First-principles data

With HSE06 hybrid DFT, we obtain for Cd1 S1 Te2 Zn2 (C222) a lattice parameter a of 4.254 Å, a length of lattice vector b of 7.224 Å, a c-axis length of 9.711 Å, a mass density of 5.903 g/cc, a mean nearest-neighbor separation of 2.607 Å and a mean bond length at the Te site for 4-fold coordination of 2.748 Å.
Calculations on TiAl3-type VPt3 with DFT (PBEsol) yield a lattice parameter a of 3.840 Å, a c-axis length of 7.808 Å, a mass density of 18.35 g/cc, a mean nearest-neighbor separation of 2.715 Å and a mean bond length at the Pt site for 12-fold coordination of 2.731 Å. Experiment gives it a = 3.86 Å (TiAl3 type (DO22)).
With HSE06 hybrid DFT, we obtain for Sb_Se in ordered Mg0.5Cd0.5S0.5Se0.5 (Pmc21) (1 in 8) a lattice parameter a of 4.163 Å, a length of lattice vector b of 7.330 Å, a c-axis length of 6.868 Å, a doped-site bond distance d_avg, averaged over the 4 nearest neighbours of 2.805 Å and a relative variation of the volume per atom of 1.586 %.
With r2SCAN meta-GGA, we obtain for Al2 Ni3 (Fdd2) a lattice parameter a of 8.430 Å, a length of lattice vector b of 11.90 Å and a c-axis length of 4.601 Å.
With r2SCAN meta-GGA, we obtain for Co substituting for Pd in MgPd2Cu (P4/mmm) (1 in 16) a lattice parameter a of 4.071 Å, a c-axis length of 3.431 Å, a doped-site bond distance d_avg, averaged over the 14 nearest neighbours of 2.819 Å and a relative variation of the volume per atom of 0.098 %.
With r2SCAN meta-GGA, we obtain for Y_Hf (12-fold site) in Hf4 Rh1 Zr1 (P4/mmm) (6.25% Y) a lattice parameter a of 3.236 Å, a c-axis length of 11.98 Å, a doped-site bond distance d_avg, averaged over the 12 nearest neighbours of 3.233 Å and a relative variation of the volume per atom of 1.501 %.
Calculations on F_O (next to 2 Bi and 1 In) in Bi1 In1 O4 (P2/c) (1 in 16) with r2SCAN meta-GGA yield a lattice parameter a of 4.974 Å, a length of lattice vector b of 5.912 Å, a c-axis length of 5.446 Å, a doped-site bond distance d_avg, averaged over the 3 nearest neighbours of 2.302 Å and a relative variation of the volume per atom of 2.195 %.
With DFT (PBEsol), we obtain for Co5 Fe2 Ni2 Si1 (P4/mmm) a lattice parameter a of 2.510 Å, a c-axis length of 16.70 Å, a mass density of 8.711 g/cc, a mean nearest-neighbor separation of 2.415 Å and a shortest interatomic contact of 2.316 Å.
Calculations on Si_In in CrVO4-type InPO4 (1 in 6) with r2SCAN meta-GGA yield a lattice parameter a of 5.280 Å, a length of lattice vector b of 7.968 Å, a c-axis length of 6.729 Å, a doped-site bond distance d_avg, averaged over the 6 nearest neighbours of 1.818 Å and a relative variation of the volume per atom of -2.979 %.
Calculations on Ta substituting for Hf in HfGe2 (C2/c) (1 in 10) with r2SCAN meta-GGA yield a lattice parameter a of 3.784 Å, a length of lattice vector b of 14.96 Å, a c-axis length of 3.746 Å, a doped-site bond distance d_avg, averaged over the 10 nearest neighbours of 2.844 Å and a relative variation of the volume per atom of -0.653 %.
With r2SCAN meta-GGA, we obtain for Pd substituting for Pt (next to 4 Cu and 8 Pt) in WPt6Cu (P4/mmm) (1 in 24) a lattice parameter a of 3.933 Å, a c-axis length of 7.669 Å, a doped-site bond distance d_avg, averaged over the 12 nearest neighbours of 2.766 Å and a relative variation of the volume per atom of -0.050 %.
Calculations on Sn_Ta in O5 Ta2 (Cmmm) (12.5% Sn) with r2SCAN meta-GGA yield a lattice parameter a of 3.853 Å, a length of lattice vector b of 13.09 Å, a c-axis length of 3.868 Å, a doped-site bond distance d_avg, averaged over the 6 nearest neighbours of 2.048 Å and a relative variation of the volume per atom of 1.087 %.
Calculations on W_Pu in B2 Os1 Pu1 (Pnma) (1 in 8) with DFT (PBEsol) yield a lattice parameter a of 5.647 Å, a length of lattice vector b of 5.286 Å, a c-axis length of 6.343 Å, a doped-site bond distance d_avg, averaged over the 13 nearest neighbours of 2.736 Å and a relative variation of the volume per atom of -1.559 %.
Calculations on Al_Sn (site 3 of 3) in S4 Se4 Sn3 Ti1 (Pm) (1 in 6) with r²SCAN+D3(BJ) yield a lattice parameter a of 6.336 Å, a length of lattice vector b of 3.608 Å, a c-axis length of 12.18 Å, a doped-site bond distance d_avg, averaged over the 6 nearest neighbours of 2.516 Å and a relative variation of the volume per atom of -2.380 %.
With r2SCAN meta-GGA, we obtain for Ag1 Pt5 (Pm) a lattice parameter a of 2.741 Å, a length of lattice vector b of 4.713 Å, a c-axis length of 7.393 Å, a mass density of 19.16 g/cc, a mean nearest-neighbor separation of 2.741 Å and a mean bond length at the Ag site for 12-fold coordination of 2.817 Å.
With r2SCAN meta-GGA, we obtain for HgZn3Te4 (Pmn21) a lattice parameter a of 8.776 Å, a length of lattice vector b of 7.598 Å and a c-axis length of 7.229 Å.
With r2SCAN meta-GGA, we obtain for Zn_Pt (next to 2 Al, 4 Pt, 4 Sc and 1 Si) in Al1 Pt4 Sc2 Si1 (Amm2) (1 in 24) a lattice parameter a of 7.106 Å, a length of lattice vector b of 3.596 Å, a c-axis length of 10.09 Å, a doped-site bond distance d_avg, averaged over the 11 nearest neighbours of 2.812 Å and a relative variation of the volume per atom of 0.020 %.
Calculations on Fe_V in Mo1 Ni1 Pt1 V1 (Pmmm) (1 in 8) with r2SCAN meta-GGA yield a lattice parameter a of 3.602 Å, a length of lattice vector b of 3.768 Å, a c-axis length of 3.957 Å, a doped-site bond distance d_avg, averaged over the 12 nearest neighbours of 2.675 Å and a relative variation of the volume per atom of -0.052 %.
With r2SCAN meta-GGA, we obtain for Fe substituting for Zn in stannite Cu2ZnGeSe4 (I-42m) (1 in 4) a lattice parameter a of 5.589 Å, a c-axis length of 11.14 Å, a doped-site bond distance d_avg, averaged over the 4 nearest neighbours of 2.438 Å and a relative variation of the volume per atom of -0.214 %.
With r2SCAN meta-GGA, we obtain for O7 P2 Si1 (P21/c) a lattice parameter a of 4.307 Å, a length of lattice vector b of 7.156 Å and a c-axis length of 6.295 Å.
With r2SCAN meta-GGA, we obtain for C2 Hf4 In1 Zn1 (P-6m2) a lattice parameter a of 3.286 Å, a c-axis length of 14.50 Å, a mass density of 11.24 g/cc, a mean nearest-neighbor separation of 2.460 Å and a shortest interatomic contact of 2.256 Å.
With DFT (PBEsol), we obtain for UCu2As2 (P-3m1) a lattice parameter a of 4.002 Å, a c-axis length of 6.471 Å, a mass density of 9.530 g/cc, a mean nearest-neighbor separation of 2.496 Å and a shortest interatomic contact of 2.408 Å.
With r2SCAN meta-GGA, we obtain for Hf4 Rh3 Zn1 (I4/mmm) a lattice parameter a of 4.636 Å, a c-axis length of 13.09 Å, a mass density of 12.84 g/cc, a mean nearest-neighbor separation of 2.731 Å and a shortest interatomic contact of 2.694 Å.
With r2SCAN meta-GGA, we obtain for Al2 Rh1 Zr1 (P4/mmm) a lattice parameter a of 3.015 Å and a c-axis length of 7.076 Å.